Simulation summary

W3TiSi2C6 (P31m) by rSCAN => DOS within ~0.4 eV of E_F 0.395 states/eV per atom
Ni, (101̄0) slab, about 9 Å thick, with Au for the outermost Ni by DFT-PBE => work function Φ 5.22 eV